Li<sub>2</sub>CoNiO<sub>4</sub> (P-3m1); DFT (PBE); density ρ: 4.711 g/cc; average nearest-neighbor distance: 1.999 Å; a: 2.863 Å; lattice constant c: 9.707 Å; average of the 6 shortest interatomic distances from the Li site: 2.160 Å
MoWS4 (P-6m2), +1% biaxial strain in the (0001) plane; GFN1-xTB (tight binding) (remark: doubtful: it relaxed to a cell whose proportions differ from the given one's by over 8%); calculated direct band gap: 1.012 eV; vs expt.: unstrained Mo0.5W0.5S2 (alloy, P63/mmc): smallest direct gap = 1.86 eV (300 K, A exciton transition energy, exciton binding not added)
InGa<sub>2</sub>AlAs<sub>4</sub> (P-4m2), -3.6% uniaxial strain along [100], other dimensions held; PET-OMAD-S+D3(BJ) (machine-learned potential) (remark: without LO-TO splitting); highest phonon wavenumber at q = 0 (without LO–TO splitting): 389 cm^-1
HfZrN<sub>2</sub> (Pmmn), +1% biaxial strain in the (001) plane; DFT (PBEsol) (remark: doubtful); DOS within ~0.2 eV of E<sub>F</sub>: 0.271 states/eV per atom
Pt<sub>3</sub>Cd (Pm-3m), on the lattice of Pt3Zn; DFT (r2SCAN) (remark: doubtful); Fermi-surface average of v<sub>F</sub>: 4.553 10⁵ m/s
PbCdSeTe (R3m), -1.2% biaxial strain in the (10-10) plane; PET-OMat-S (machine-learned potential); cell volume per atom: 29 Å³ per atom
CuNbO<sub>3</sub> (R-3c); WC; heat of formation: -2.1 eV atom⁻¹
TeSe<sub>5</sub> (C2), at 1.5 GPa; DFT (PBE); cell volume per atom: 27 Å³ per atom